DFT results

Task: estimate the r2SCAN molecular dynamics result for the recoil ejection of AlF from the surface of initially clean Al(111) with 14.5 F atoms added per nm² (kick along the outward normal to the group AlF as a whole, which has 1 Al-Al and 4 Al-F bonds to the surface and whose Al lies 1.46 Å below the highest atom, 0.83 nm² cell at 0 K, one trajectory after a recoil of 8.315 eV, the departing fragment being the kicked atoms with any ligands that hung on them, less any that have broken away).
Answer: F_max, restoring force on the departing fragment 5.91 eV/Å and rise of the departing fragment at the peak restoring force 0.75 Å

Task: estimate the r2SCAN molecular dynamics result for the recoil ejection of MgF from the surface of bare MgO(100) modified by 2:1 F-for-O replacement (8.5/nm²) (kick along the outward normal to the group MgF as a whole with ligands that it shared with its neighbours, which has 3 Mg-F, 1 Mg-O and 1 F-Mg bonds to the surface and whose Mg is outermost, 1.41 nm² cell at 0 K, one trajectory after a recoil of 9.7 eV, the departing fragment being the kicked atoms with any ligands that hung on them, less any that have broken away).
Answer: F_max, restoring force on the departing fragment 3.66 eV/Å and rise of the departing fragment at the peak restoring force 1.13 Å

Q: What does r2SCAN molecular dynamics give for the recoil ejection of AlF from the surface of amorphous Al₂O₃ with fluorine, reconstructed (kick along the outward normal to the group AlF as a whole with ligands that it shared with its neighbours, which has 3 Al-O and 1 F-Al bonds to the surface and whose Al lies 2.74 Å below the highest atom, 1.11 nm² cell at 0 K, one trajectory after a recoil of 20.1 eV, the departing fragment being the kicked atoms with any ligands that hung on them, less any that have broken away) (remark: a learned potential made the glass)?
A: The F_max, restoring force on the departing fragment is 6.72 eV/Å and the rise of the departing fragment at the peak restoring force is 2.36 Å.

Q: What does r2SCAN molecular dynamics give for the recoil ejection of HfF from the surface of fluorinated m-HfO₂(001) with 7.6 bridging F nm⁻², plus 0.9 nm⁻² O → 2 F replacements (kick along the outward normal to the group HfF as a whole, which has 3 Hf-O and 3 Hf-F bonds to the surface and whose Hf lies 1.70 Å below the highest atom, 1.06 nm² cell at 0 K, one trajectory after a recoil of 16.03 eV, the departing fragment being the kicked atoms with any ligands that hung on them, less any that have broken away) (remark: may be off, as the trajectory didn't conserve energy well)?
A: The F_max, restoring force on the departing fragment is 6.11 eV/Å and the rise of the departing fragment at the peak restoring force is 1.79 Å.